At the HSE06 level, Sr2Ca2MgCdP4 [Cm] (remark: doubtful: it includes the strain energy of another functional's geometry) shows a mixing energy relative to SrCaMgP2 and SrCaCdP2 in the Cmc21 structure of 0.117 meV per atom.